| formula | symmetry | functional | theoretical band gap [eV] |
|---|---|---|---|
| Co₂FeSi | P4/mmm | HSE06 hybrid DFT | 0.00 |